DFT results

With r2SCAN+SOC, we obtain for holes in α-Zn2V2O7 (space group C2/c) a S at carrier concentration 1e+18 cm⁻³ and T = 600 K of 724 uV/K, a S at carrier concentration 1e+19 cm⁻³ and T = 600 K of 526 uV/K, a S at carrier concentration 1e+20 cm⁻³ and T = 600 K of 328 uV/K and a S at carrier concentration 1e+21 cm⁻³ and T = 600 K of 135 uV/K. Calculations on holes in HgCd2Te3 (space group Cmc2_1) with r2SCAN+SOC (remark: The undoped crystal's own electrons and holes change the coefficient by 10 μV/K or more up to 10¹⁸ per cm³ at 600 K and up to 10¹⁹ at 900 K, and the second set's often at heavier doping and lower temperature too. Those values, of which some even have their sign reversed, hang on the gap, and on giving electrons and holes the same relaxation time. r2SCAN usually makes a gap too narrow. HSE06 gives these bands a gap of 0.76 eV) yield a S at carrier concentration 1e+18 cm⁻³ and T = 600 K of 470 uV/K, a S at carrier concentration 1e+19 cm⁻³ and T = 600 K of 356 uV/K, a S at carrier concentration 1e+20 cm⁻³ and T = 600 K of 178 uV/K and a S at carrier concentration 1e+21 cm⁻³ and T = 600 K of 54 uV/K.